Simulation summary

formula	space group	system	functional	remark	result
trigonal Zr3NiAuCuAl3	P3, #143	neutral aluminum vacancy defect (VAl), 27-atom cell, from the pure elements	r²SCAN+SOC	doubtful: it includes the strain energy of another functional's geometry	formation energy 3.15 eV
monoclinic PdAgS4	P2/c, #13	-	GGA-PBEsol	-	formation energy -0.14 eV per atom
trigonal RbGeSbBr6	P312, #149	neutral bromine vacancy defect (VBr), 27-atom cell	AM05	-	net spin moment of the cell 1 μB; largest spin moment on one atom 0.553 μB
tetragonal Y2Sc2CSb2	I4/mmm, #139	germanium at the antimony position (GeSb), 1 in 10	HISS	-	density of states within about 0.4 eV of the Fermi level 0.585 states/eV per atom
tetragonal K2TlVSe4	I-42m, #121	(001)-oriented surface, 7.6 Å film	HSE	-	computed smallest direct gap 2.474 eV
monoclinic LiScI4	C2/m, #12	2D sheet, 1 layer	MS2	-	electron affinity 4.40 eV
sodalite-type Sr4Al6O12S	-	germanium at the aluminum position (GeAl), 1 in 12	MS0	-	computed widest gap near the Fermi level 3.592 eV; computed gap between filled and empty levels 0.000 eV
cubic YFeF6	Fm-3m, #225	(001)-oriented surface, 12.3 Å film	HSE	-	computed band gap 4.11 eV